Computed values

Compound & Space group & System & Method & Remark & ⁹¹Zr Fermi contact term A$_{iso}$ [MHz] \\
\hline
HfZrO4 & Pc & Al on Hf's site next to a vacancy of O, polar orthorhombic phase, Hf and Zr in alternate (001) planes, charge 0, spin 1/2, on the O site with 2 Hf and 2 Zr at a mean 2.19 Å, about C1 symmetry, nucleus: Zr with 6 O at 2.04 to 2.28 Å, 3.45 Å from the atom with the most spin & PBEsol on HSE06 geometries & hardly checked against measurements for such a metal; much of the isotropic part may be the PAW potential's error; the isotropic part is numerically unsure by about 3 MHz; the orbital term is left out, and may be large; the isotropic part lacks core polarization & -7.74 \\
baddeleyite (zirconia) & - & carbon atom occupying an oxygen lattice site (C$_{\mathrm{O}}$), charge +3, spin 1/2, on the O site with 3 Zr at a mean 2.09 Å, about C1 symmetry, nucleus: Zr with 6 O at 2.06 to 2.21 Å and 1 C at 2.33 Å, 2.33 Å from the atom with the most spin & DD-PBE0 on HSE06 geometries & the isotropic part is numerically unsure by about 3 MHz; the isotropic part lacks core polarization & 1.03 \\